First-principles data

## Sr2AuSb in Fm-3m, (110) surface plane, film thickness 13.7 Å
DFT (r2SCAN) results
electron affinity: 2.71 eV